| crystal | symmetry | system | functional | result |
|---|---|---|---|---|
| MoTa6 (001) | I4/mmm | 11.5 Å film | r²SCAN | surface energy σ 2.80 J m-2 |
| ordered Ta0.75Nb0.25Co2Ga | Pm-3m | - | BEEF-vdW | D(E) averaged from about 0.4 eV below to about 0.4 eV above EF 0.423 states/eV per atom; spin polarisation in the vicinity of the Fermi level 20.01 %; largest single-site spin moment (m_max) 1.007 μ_B |
| Zr8Zn7Cu | Fd-3m | far pair | r²SCAN-L | D(E) averaged from about 0.4 eV below to about 0.4 eV above EF 0.681 states/eV per atom |
| Ga3Pb3Ge2SbO14 | P321 | neutral Ga monovacancy, 46-atom cell, from the pure elements | SevenNet-0 (machine-learned potential) | formation enthalpy 7.50 eV |
| CuPdPtHf | I-4m2 | - | PET-MAD-S 1.6 (machine-learned potential) | cell volume per atom 15.2 A^3/atom |
| ordered In0.375Ga0.625Sb | Pmm2 | neutral Sb monovacancy (site 1 of 6), 32-atom cell | HSE06 | calculated gap between the highest occupied and lowest unoccupied levels 0.000 eV |
| GeSi8C | Cm | - | r²SCAN | D(E) averaged from about 0.4 eV below to about 0.4 eV above EF 0.061 states/eV per atom |
| Cu2AgLa8 | C2/m | - | PBEsol | calculated E_gap 0.00 eV |